Calculated properties

PBEsol run on CoSi2, thin film exposing the (110) face, approx. thickness 9 Å, W instead of the outermost Si finished: mean distance to the closest neighbouring atom = 2.305 angstrom, separation of the outermost nuclei along the surface normal = 7.997 angstrom, nearest-neighbour distance from a substitution site to the rest of the slab = 2.362 angstrom